Calculated properties

With r2SCAN on HSE06 geometries, we obtain for the boron–iron complex (B_Ga–Fe_Ga) in α-GaN (charge 0, spin 5/2, about C1 symmetry, nucleus: Ga with 4 N at 1.95 to 1.96 Å, 3.21 Å from the atom with the most spin) a ⁶⁹Ga quadrupole coupling constant of 3.64 MHz and a Voronoi atomic spin population ρ of 0.009 electrons.